Compound, Symmetry, Case, Theory, Remark, Result, experiment
CoSi, P213, "(310) surface, outer planes as cut: Si/Si/Co/Si at depths of 0.0/0.2/0.3/0.6 Å", rev-vdW-DF2, not checked against measurements, E_vac − E_F 4.96 eV, CoSi (P213): work function 4.87 eV (polycrystal)
bare TiN(100), -, "reaction [C4H9S]* + MoF6 → F* + [C4H9S]MoF5* at a full inhibitor layer of butanethiol (bound by BuSH → C4H9S* + ½ H2; 5.6 per nm²), 1.78 nm² cell", optB88-vdW//r2SCAN+rVV10, not checked against measurements; in the adsorbed product the ligand only bridges to the surface; other bonds change too; the reference layer relaxed to a lower form, energy change of reaction from isolated reactants to adsorbed products -0.97 eV, -
copper, "Fm-3m, No. 225", "Mo_Cu–F_Cu defect pair, supercell size: 108 sites", RPBE on rescaled r2SCAN geometries, "not checked against measurements; only an order of magnitude, with no vibrational entropy", log10 of the equilibrium association constant K = [XY]/([X][Y]) in dilute solution at 100 °C (pair and free-solute concentrations per host atom) 2.7; log10 of the equilibrium association constant K = [XY]/([X][Y]) in dilute solution at 400 °C (pair and free-solute concentrations per host atom) 1.5, -
the reaction AlCpCl* → AlCl* + (Cp)* on Al-terminated Al3Ti(110), -, -, rev-vdW-DF2, this method puts whole depositions too far uphill, ΔE of reaction with adsorbates at infinite separation 0.42 eV, -